| formula | symmetry | functional | result |
|---|---|---|---|
| AuCaRbS2 | Cmme, no. 67 | MVS | hole mass (harmonic mean over directions) 1.429 m_e |
| As2Sb2S3Se3 | R3m, no. 160 | rVV10 | lowest optical phonon at the zone centre (negative if imaginary) -47.23 cm⁻¹ |